gaseous AlH2(NHtBu), name: (tert-butylamido)dihydridoaluminium by binary-encounter-Bethe (BEB) theory on Hartree-Fock orbitals with an ωB97M-V threshold (remark: this method missed its lab check) => maximum total ionisation cross section by electron impact 16.5 Å²
gaseous RhCl(CO), name: carbonylchlororhodium by binary-encounter-Bethe (BEB) theory on G0W0 levels//ωB97X-D3(BJ) (remark: not checked against measurements; a ground state's spin is unsure) => maximum total ionisation cross section by electron impact 12.4 Å², position of the maximum in the electron ionisation cross-section 77 eV
gaseous GaCl2(NMe2), name: dichloro(dimethylamido)gallium by binary-encounter-Bethe (BEB) theory on Hartree-Fock orbitals with an ωB97M-V threshold (remark: this method missed its lab check) => maximum total ionisation cross section by electron impact 16.0 Å²
gaseous SiH(OH)3, name: trihydroxysilane by binary-encounter-Bethe (BEB) theory on Hartree-Fock orbitals with an ωB97M-V threshold (remark: this method missed its lab check; its ionization threshold is unsure) => maximum total ionisation cross section by electron impact 7.88 Å²
gaseous AgCl(C2H4), name: chloro(ethylene)silver by binary-encounter-Bethe (BEB) theory on G0W0 levels//ωB97X-D3(BJ) (remark: not checked against measurements) => maximum total ionisation cross section by electron impact 14.8 Å², position of the maximum in the electron ionisation cross-section 74 eV
gaseous InCl(OH)2, name: chlorodihydroxoindium by binary-encounter-Bethe (BEB) theory on Hartree-Fock orbitals with an ωB97M-V threshold (remark: this method missed its lab check) => maximum total ionisation cross section by electron impact 9.94 Å²
gaseous Rh(NH2)(OAc)2, name: bis(acetato)(amido)rhodium by binary-encounter-Bethe (BEB) theory on G0W0 levels//ωB97X-D3(BJ) (remark: not checked against measurements) => maximum total ionisation cross section by electron impact 25.3 Å², position of the maximum in the electron ionisation cross-section 84 eV
gaseous SH, name: sulfanyl radical by binary-encounter-Bethe (BEB) theory on G0W0 levels//ωB97X-D3(BJ) (remark: this method missed its lab check) => maximum total ionisation cross section by electron impact 4.27 Å²
gaseous BCl2(OiPr), name: dichloro(isopropoxy)borane by binary-encounter-Bethe (BEB) theory on G0W0 levels//ωB97X-D3(BJ) (remark: this method missed its lab check) => maximum total ionisation cross section by electron impact 18.2 Å²
gaseous GeMe2(OH)2, name: dihydroxydimethylgermane by binary-encounter-Bethe (BEB) theory on G0W0 levels//ωB97X-D3(BJ) (remark: this method missed its lab check) => maximum total ionisation cross section by electron impact 13.5 Å²
gaseous BCl2(AsH3), name: (arsine)dichloroboron by binary-encounter-Bethe (BEB) theory on Hartree-Fock orbitals with an ωB97M-V threshold (remark: this method missed its lab check) => maximum total ionisation cross section by electron impact 13.5 Å²
gaseous NbF5(OMe2), name: (dimethyl ether)pentafluoroniobium by binary-encounter-Bethe (BEB) theory on G0W0 levels//ωB97X-D3(BJ) (remark: not checked against measurements) => maximum total ionisation cross section by electron impact 17.0 Å², position of the maximum in the electron ionisation cross-section 103 eV
gaseous MgCl(NHMe), name: chloro(methylamido)magnesium by binary-encounter-Bethe (BEB) theory on G0W0 levels//ωB97X-D3(BJ) (remark: this method missed its lab check) => maximum total ionisation cross section by electron impact 12.2 Å²
gaseous PhNO2, name: nitrobenzene by binary-encounter-Bethe (BEB) theory on G0W0 levels//ωB97X-D3(BJ) (remark: this method missed its lab check) => maximum total ionisation cross section by electron impact 17.5 Å²
gaseous ReF3, name: rhenium trifluoride by binary-encounter-Bethe (BEB) theory on G0W0 levels//ωB97X-D3(BJ) (remark: not checked against measurements) => maximum total ionisation cross section by electron impact 8.87 Å², position of the maximum in the electron ionisation cross-section 97 eV
gaseous Si(GeH3)Cl3, name: trichloro(germyl)silane by binary-encounter-Bethe (BEB) theory on G0W0 levels//ωB97X-D3(BJ) (remark: this method missed its lab check) => maximum total ionisation cross section by electron impact 17.6 Å²